## monoclinic ZrO<sub>2</sub> (P2<sub>1</sub>/c), N–La defect pair (N<sub>O</sub>–La<sub>Zr</sub>), charge +1, spin 1/2, on the O site with 3 Zr at a mean 2.09 Å, about C1 symmetry, nucleus: Zr with 7 O at 2.06 to 2.33 Å, 3.22 Å from the atom with the most spin
DD-PBE0 on HSE06 geometries results
quadrupole coupling eQVzz/h of ⁹¹Zr: -50.3 MHz
net spin on the atom (in its Voronoi cell): 0.007 electrons

## ordered Hf<sub>0.5</sub>Zr<sub>0.5</sub>O<sub>2</sub> (Pc), W–Sr defect pair (W<sub>Hf</sub>–Sr<sub>Hf</sub>), polar orthorhombic phase, Hf and Zr in alternate (001) planes, charge +1, spin 1/2, about C1 symmetry, nucleus: Zr with 7 O at 2.03 to 2.29 Å, 4.02 Å from the atom with the most spin
r²SCAN on HSE06 geometries results
remark: this charge is never the stable one
quadrupole coupling eQVzz/h of ⁹¹Zr: 21.6 MHz
net spin on the atom (in its Voronoi cell): 0.008 electrons